SevenNet-0 (machine-learned potential) gives In₅AlSb₆ in Pm a volume of 35.4 Å³/atom.
r²SCAN+D3(BJ) gives an ultrathin sheet of brucite (MgH₂O₂) (thickness of 3 layers) a mean electron mass of 0.86 m_e.
PBE gives a boron atom occupying a silicon lattice site in Ge₃Si in R-3m (1 out of 8) a substitution energy of 0.97 eV.
r²SCAN+D3(BJ) gives an ultrathin sheet of Hf₂ZrTiN₄Br₄ in Fmm2 (1L) a cleavage energy of 0.25 J/m2.
HSE06@PBE predicts that the (001) surface of rock-salt YN in Fm-3m (9.7 Å film) has an electron affinity of 2.49 eV.
HSE06@PBE gives an ultrathin sheet of InGa₃Se₄ in Cm (thickness of 2 layers) a computed band gap of 2.06 eV.
r²SCAN+rVV10 gives a sheet of 2H-WS2 in P63/mmc (1 layer) (remark: doubtful: it includes the strain energy of another functional's geometry) an energy of formation of -0.91 eV/atom.
PBEsol gives the VNiSi (110) surface in F-43m (5.7-Å-thick slab) a net moment of 0.08 μB/atom.
r²SCAN predicts that the (100) surface of Pb6S5Se in C2/m (19.2 Å film) has an ionization energy of 4.41 eV.
PBE predicts that a thin film exposing the (010) face of YScInN₃ (slab thickness of about 7 Å, surface indexed in the ordered cell) has an electron affinity of 2.70 eV.
MACE-MPA-0 (machine-learned potential) gives Pd₂SiGe in Pmc2₁ a volume of 15.5 Å³/atom.
PBE0@PBE predicts that an ultrathin sheet of Sn₄Se₅S₃ (remark: doubtful) has an electron affinity of 4.90 eV.